Computed values

Formula & Theory & Remark & Standard deviation over sites beside voids of the lowest single-hop barrier (charge 0, O2 moves to another place) [eV] \\
\hline
(O2)_i in amorphous In–Ga–Zn–O (In:Ga:Zn = 4:1:1) & HISS & a learned potential made the glass; not checked against measurements; it may sooner change its charge at most sites; a lower hop is often missed; one hop doesn't show how mobile it is; the sites that gave a value needn't be typical & 0.81 \\